The reaction [C7H8N]* + Ru(EtCp)2 → EtCp* + [C7H8N]Ru(EtCp) (Ru(EtCp)2 = bis(ethylcyclopentadienyl)ruthenium) at a full inhibitor layer of p-toluidine (bound by toluidine → C7H8N* + ½ H2; 5.6 per nm²) on bare TiN(100) (1.78 nm² cell) was studied in r²SCAN+rVV10 (remark: not checked against measurements; a surface atom is drawn up, over an unknown barrier; an inhibitor lifts off the surface, over an unknown barrier; from a constrained structure, not a true saddle; its electronic state is in doubt), where its transition-state energy (relative to the separated reactants) equals 8.13 eV and its activation barrier (from the adsorbed state) equals 8.71 eV.

The reaction O-H* + Hf(OiPr)4 → O-Hf(OiPr)3* + iPrOH (Hf(OiPr)4 = tetraisopropoxohafnium) at a full inhibitor layer of (dimethylamino)trimethylsilane (bound by SiMe3(NMe2) + H* → SiC3H9* + C2H7N; 2.5 per nm²) on amorphous HfO2 with 6.7 OH per nm² (1.19 nm² cell) was studied in ωB97M-V//r²SCAN+rVV10 (remark: not checked against measurements; a surface atom is drawn up, over an unknown barrier; one patch of a glass that a learned potential made; the top may be a constrained point on the way into the layer), where its transition-state energy (relative to the separated reactants) equals 0.15 eV and its shift of the transition-state energy by the inhibitor (inhibited less uninhibited surface, each at its best site) equals 2.89 eV.

Within optB88-vdW//r²SCAN+rVV10, the reaction [C6H5N]H* + Ru(EtCp)(NC4H4) → [C6H5N]Ru(NC4H4)* + EtCpH (Ru(EtCp)(NC4H4) = (ethylcyclopentadienyl)(pyrrolyl)ruthenium) at a full inhibitor layer of aniline (bound by aniline → C6H6N* + ½ H2; 5.4 per nm²), less one molecule per cell, on bare Cu(111) slab (1.48 nm² supercell) (remark: not checked against measurements; a lower path may exist; from a constrained structure, not a true saddle) is found to have a transition-state energy (relative to the separated reactants) of 5.45 eV and an activation barrier (from the adsorbed state) of 6.23 eV.

The reaction [C4H9S]* + Ru(acac)2(CO)2 → [C4H9S]Ru(acac)2(CO)* + CO (Ru(acac)2(CO)2 = bis(acetylacetonato)dicarbonylruthenium) at a full inhibitor layer of butanethiol (bound by BuSH → C4H9S* + ½ H2; 5.7 per nm²) on bare Ru(0001) slab (1.57 nm² supercell) was studied in optB88-vdW//r²SCAN+rVV10 (remark: not checked against measurements; from a constrained structure, not a true saddle), where its transition-state energy (relative to the separated reactants) equals 7.20 eV and its activation barrier (from the adsorbed state) equals 8.01 eV.

Within r²SCAN+rVV10, the reaction SiH2(NEt2)2 → SiH(NEt2)2* + H* (SiH2(NEt2)2 = bis(diethylamino)silane) at a full inhibitor layer of butanethiol (bound by BuSH → C4H9S* + ½ H2; 6.1 per nm²) on bare W(110) slab (1.48 nm² supercell) (remark: not checked against measurements; from a constrained structure, not a true saddle; the inhibitors move aside, over an unknown barrier) is found to have a transition-state energy (relative to the separated reactants) of 8.09 eV, an activation barrier (from the adsorbed state) of 8.56 eV and a shift of the transition-state energy by the inhibitor (inhibited less uninhibited surface, each at its best site) of 12.05 eV.

Within HSE06-D3(BJ)//r²SCAN+rVV10, the reaction [C4H9S]* + Ru(EtCp)2 → EtCp* + [C4H9S]Ru(EtCp) (Ru(EtCp)2 = bis(ethylcyclopentadienyl)ruthenium) at a full inhibitor layer of butanethiol (bound by BuSH → C4H9S* + H*; 0.7 per nm²) on dehydrated a-SiO₂ (1.4 free OH nm⁻², strained and exposed Si) (1.45 nm² supercell) (remark: not checked against measurements; from a constrained structure, not a true saddle; one patch of a glass that a learned potential made; the slab has a lower form) is found to have a transition-state energy (relative to the separated reactants) of 2.25 eV and an activation barrier (from the adsorbed state) of 3.24 eV.